formula; space group; expt.; theory; remark; result
AcCoO₃; C2/c; -; r²SCAN+U; -; "highest magnetic moment on any atom 2.88 μ_B; Js 0.00 T; energetic preference for ferromagnetism over the lowest-lying alternative ordering -1 meV per magnetic atom"
Ti6MnSn2; P-62m; -; r²SCAN; -; "highest magnetic moment on any atom 1.19 μ_B; Js 0.00 T; absolute DOS spin polarization at EF 0.00 %; energetic preference for ferromagnetism over the lowest-lying alternative ordering -18 meV per magnetic atom"
Ba₂FeCrO₅; Pmc2₁; -; r²SCAN+U; -; "highest magnetic moment on any atom 3.64 μ_B; Js 0.00 T; energetic preference for ferromagnetism over the lowest-lying alternative ordering -118 meV per magnetic atom"
NiTi₂NbN₅; C2/m; -; r²SCAN; -; "highest magnetic moment on any atom 1.44 μ_B; energetic preference for ferromagnetism over the lowest-lying alternative ordering -21.1 meV per magnetic atom"
FeTa2O6; P42/mnm; ordered moment = 4.08 μB (for Fe); r²SCAN+U+rVV10; -; "highest magnetic moment on any atom 3.48 μ_B; Js 0.00 T; energetic preference for ferromagnetism over the lowest-lying alternative ordering -3 meV per magnetic atom"
FeCo8Ir3B4; Pm; -; r²SCAN; -; "highest magnetic moment on any atom 2.92 μ_B; Js 1.14 T; absolute DOS spin polarization at EF 48 %; energetic preference for ferromagnetism over the lowest-lying alternative ordering 26 meV per magnetic atom"
Mn₂VS₃; P6₃/mcm; -; r²SCAN+rVV10; -; "highest magnetic moment on any atom 4.22 μ_B; Js 0.00 T; energetic preference for ferromagnetism over the lowest-lying alternative ordering -224 meV per magnetic atom"
Fe3O4; R-3; "Fe3O4 (Fd-3m): ordered moment = 3.82 μB (single crystal, for Fe, 298 K, A (tetrahedral) site, 1.2% Ti, room temperature uncertain); Fe3O4 (spinel, Fd-3m): saturation magnetisation = 0.6 T (298 K)"; r²SCAN+U; -; "highest magnetic moment on any atom 3.71 μ_B; Js 0.00 T; energetic preference for ferromagnetism over the lowest-lying alternative ordering -234 meV per magnetic atom"
Cr₂TiO₆; P4₂/mnm; -; r²SCAN+U; -; "highest magnetic moment on any atom 1.88 μ_B; Js 0.53 T; absolute DOS spin polarization at EF 100 %; energetic preference for ferromagnetism over the lowest-lying alternative ordering 52 meV per magnetic atom"
Ag2TcBr6; P-31m; -; r²SCAN; -; "highest magnetic moment on any atom 2.16 μ_B; Js 0.00 T; energetic preference for ferromagnetism over the lowest-lying alternative ordering -1 meV per magnetic atom"
Y15Fe4ScTa4O40; Pm; -; r²SCAN+U; -; "highest magnetic moment on any atom 3.85 μ_B; Js 0.00 T; energetic preference for ferromagnetism over the lowest-lying alternative ordering -120.1 meV per magnetic atom"
GeV₃OS₄; P-1; -; r²SCAN+rVV10; -; "highest magnetic moment on any atom 1.81 μ_B; Js 0.00 T; absolute DOS spin polarization at EF 0.00 %; energetic preference for ferromagnetism over the lowest-lying alternative ordering -67 meV per magnetic atom"
YSnVS₅; P2₁/m; -; r²SCAN+rVV10; -; "highest magnetic moment on any atom 1.61 μ_B; Js 0.00 T; energetic preference for ferromagnetism over the lowest-lying alternative ordering -61 meV per magnetic atom"
TaFeAl2; Cm; -; r²SCAN; -; "highest magnetic moment on any atom 2.38 μ_B; Js 0.00 T; absolute DOS spin polarization at EF 0.00 %; energetic preference for ferromagnetism over the lowest-lying alternative ordering -24 meV per magnetic atom"
Cr2S3; R-3c; Cr2S3 (hexagonal): ordered moment = 2.1 μB (for Cr, neutron diffraction); r²SCAN+rVV10; -; "highest magnetic moment on any atom 2.77 μ_B; Js 0.83 T; energetic preference for ferromagnetism over the lowest-lying alternative ordering 20.9 meV per magnetic atom"
YCoMnF₇; P2₁2₁2₁; -; r²SCAN+U; -; "highest magnetic moment on any atom 4.23 μ_B; Js 0.00 T; energetic preference for ferromagnetism over the lowest-lying alternative ordering -12 meV per magnetic atom"
Bi₂Fe₂O₇; P1; -; r²SCAN+U; the magnetic order is undecided; "highest magnetic moment on any atom 3.89 μ_B; Js 0.67 T; absolute DOS spin polarization at EF 100 %; energetic preference for ferromagnetism over the lowest-lying alternative ordering 2 meV per magnetic atom"
Mg₂InO₄; Fd-3m; -; r²SCAN; -; "highest magnetic moment on any atom 0.24 μ_B; Js 0.14 T; absolute DOS spin polarization at EF 99 %; energetic preference for ferromagnetism over the lowest-lying alternative ordering 8 meV per magnetic atom"
Be₄MnO₅; Cmc2₁; -; r²SCAN+U; -; "highest magnetic moment on any atom 3.91 μ_B; Js 0.00 T; energetic preference for ferromagnetism over the lowest-lying alternative ordering -255 meV per magnetic atom"
orthorhombic BiFeO₃; -; "BiFeO3 (R3c): saturation magnetisation = 0.0146 T (nanostructure, 300 K, weak ferromagnetism, nanocrystalline film, from hysteresis loop); BiFeO3 (perovskite, R3c): ordered moment = 3.7 μB (for Fe, neutron diffraction)"; HSE06; -; "highest magnetic moment on any atom 4.00 μ_B; Js 0.00 T; energetic preference for ferromagnetism over the lowest-lying alternative ordering -179 meV per magnetic atom"
Cu₃GeO₄; C2/m; -; HSE06; the magnetic order is undecided; "highest magnetic moment on any atom 0.74 μ_B; Js 0.13 T; energetic preference for ferromagnetism over the lowest-lying alternative ordering 0.0 meV per magnetic atom"
Cr₃ZnB; Cmcm; -; r²SCAN; -; "highest magnetic moment on any atom 2.77 μ_B; Js 0.00 T; absolute DOS spin polarization at EF 0.00 %"
Ca₄SiO₂; P2/m; -; r²SCAN; the magnetic order is undecided; "highest magnetic moment on any atom 0.06 μ_B; Js 0.02 T; absolute DOS spin polarization at EF 1 %"
CaAgO2; C2/m; -; r²SCAN; -; "highest magnetic moment on any atom 0.41 μ_B; Js 0.00 T; energetic preference for ferromagnetism over the lowest-lying alternative ordering -13 meV per magnetic atom"